DFT results

1. H-terminated Si(100)-(2×1), one H per dimer atom, etch step (*O)2(*SiH)SiH + HCl(g) → (*O)2SiHCl + *SiH2 (HCl breaking the Si-Si dimer bond; O inserted in two of its back bonds), surface area of 1.18 nm² per cell: ωB97M-V//r2SCAN+rVV10 (remark: not checked against measurements) adsorption energy before reaction (negative if bound) -0.12 eV, reaction energy (from the separated reactants to the product) -1.60 eV